orthorhombic La₂Pt₂InSnGe₂ (001) surface (Immm, #71)
functional: r²SCAN
energy of adsorption of CH₃ (r²SCAN meta-GGA): 0.65 eV